DFT results

| Compound | Space group | System | Method | Remark | Result |
|---|---|---|---|---|---|
| α-cristobalite SiO2(101) with 4.9 single silanols per nm² | - | C atom (in C8H12HfNO2; bonded to H and 2 O) of the adsorbed product of the step O-Hf(C5H5)(NMe2)2* + HCOOH → O-Hf(C5H5)(NMe2)(O2CH)* + HNMe2 (earlier: HfCp(NMe2)3 binds at O-H and loses NMe2 as HNMe2), coverage 0.61 per nm² | HSE06 ΔSCF on r²SCAN+rVV10 geometries | not checked against measurements; the product may have lower forms; less sure, as electrons probably drifted into a level that the hole pulls down | C 1s binding energy shift vs. gaseous HCOOH (reference C bonded to H and 2 O) -1.21 eV |
| reaction W(CH2)* → W* + CH2* on Si-terminated tetragonal WSi2(112) | - | - | RPBE//rev-vdW-DF2 | this method puts whole depositions too far uphill; the surface itself rearranges | ΔE of reaction with adsorbates at infinite separation 0.54 eV |
| bare Cu(100) | - | ordered monolayer of the phosphonic acid C18H39O3P (R-PO(OH)2 → RPO3* + H2, R = octadecyl), 3.94 molecules per nm², 1 per cell | rev-vdW-DF2 | this kind of calculation missed its lab check; such tilts were far too large | inclination of the molecular tails to the surface normal 44 deg |
| oxidative addition IrCl3(g) + SiH4(g) → IrH(SiH3)Cl3(g) | - | - | ωB97X-D3(BJ) | a ground state's spin is unsure; a species has a lower, rearranged form | Si···H separation in the product after cleavage of this bond 2.15 Å; MBO of the broken Si–H bond in the product 0.12; distance between the newly bonded Ir and Si atoms in the product 2.40 Å; Mayer bond order (MBO) of the newly formed Ir–Si bond in the product 0.77; distance between the newly bonded Ir and H atoms in the product 1.53 Å; Mayer bond order (MBO) of the newly formed Ir–H bond in the product 0.81 |
| fourth intermediate in the aqueous cleavage of the Si-N bond of Si(NHSiH3)2F-NHSiH3 (a cluster model of silicon nitride) by HF with H3O⁺ | - | 3 further explicit waters, etchant at 1 mol/L, its parts already together, associative path; at this point: adduct | ωB97M-V/SMD//B3LYP-D4 | - | Si-N WBO (bond to leaving group) 0.67; IAO charge on the central Si atom 1.83 e; intrinsic atomic orbital (IAO) charge of the departing nitrogen -1.19 e; Wiberg bond order of the new Si–O bond 0.43 |
| insertion channel of the gas-phase SiH2 + SiH(CH3)3 reaction leading to CH3Si(CH3)2SiH3 | - | - | CCSD(T)//ωB97X-D3(BJ) | the same calculation in ωB97M-V missed its lab check on activation energies; a lower saddle may exist | Δ‡H at 298 K (singlet PES, referenced to separated reactants) -57.1 kJ/mol |
| single Sb adatom on clean α-Al2O3(0001) | - | unreacted on the surface | r²SCAN+rVV10 | this method missed its lab check | adsorption energy relative to the isolated gas-phase atom (positive = exothermic) 1.10 eV |
| reaction Ru(tmm)(CO)3* → Ru(CH2C(CH)CH2)(CO)3* + H* on Al-terminated RuAl(100) precovered with 1.9 tmm per nm² | - | 1.61 nm² cell, tmm: trimethylenemethane | r²SCAN+rVV10//rev-vdW-DF2 | the same calculation in rev-vdW-DF2 missed its lab check on clean surfaces' barriers | forward activation barrier from the adsorbed reactant 1.20 eV; change in apparent activation energy relative to the clean surface, both measured from the gas phase -0.10 eV |
| AlH(CH2CHCH2)* dissociation into AlH* and CH2CHCH2* on the Al/Ni-terminated NiAl(110) surface | - | - | harmonic transition-state theory on r²SCAN+rVV10//rev-vdW-DF2 | the same calculation in rev-vdW-DF2 missed its lab check on barriers | log10 k_fwd (s⁻¹) at 200 °C 5.0; log10 k_fwd (s⁻¹) at 300 °C 6.2; log10 k_fwd (s⁻¹) at 400 °C 7.0; log10 of the reverse rate constant in s⁻¹ at 300 °C, per site at unit coverages 9.9 |
| Ru(0001) surface reaction step Zn(C2H5)2F(s) + RuOF3(s) → RuO(C2H5)F3(s) + Zn(C2H5)F(s), with (s) denoting an adsorbed surface species | - | - | r²SCAN+rVV10//rev-vdW-DF2 | the same calculation in rev-vdW-DF2 missed its lab check; further bonds break past the saddle | activation energy relative to the separately adsorbed reactants 0.86 eV |
| 4H-SiC | P63mc | F on C's site next to P on Si's site, 4H polytype, charge +2, on the C site with 4 Si at 1.89 Å and the Si site with 4 C at 1.89 to 1.90 Å, atom: C with 1 P at 1.87 Å and 3 Si at 1.90 to 1.91 Å, 1.9 Å from the defect | PBEsol ΔSCF on r²SCAN geometries | such values missed their lab check | C 1s core-level shift relative to the same site in the perfect crystal 1.25 eV; C 1s BE shift referenced to the mean over C sites in the pristine host 1.28 eV |
| the gas-phase dissociation Ga(C5Me5)Me⁻ (rearranged) → GaMe + C5Me5⁻ | - | - | ωB97M-V//ωB97X-D3(BJ) | not checked against measurements | E_diss at 0 K 1.23 eV |